[DFT-LDA] rhombohedral InScZnO₄ in R3m, no. 160, ε_[11-20] = +1%, uniaxial: hole mass (harmonic mean over directions) = 1.912 m_e, energy relative to the unstrained cell = 0.521 meV/atom, uniaxial stress, positive in tension = 1.463 GPa
[GGA-PBE] rhombohedral In₃AlO₆ in R3, no. 146 (remark: doubtful): hole mass (harmonic mean over directions) = 2.704 m_e
[r²SCAN] monoclinic La₂YLuO₆ in Pm, no. 6 (remark: doubtful): hole mass (harmonic mean over directions) = 2.371 m_e
[PBE+D3(BJ)] MgAl2SiO6 in P-3m1: hole mass (harmonic mean over directions) = 1.277 m_e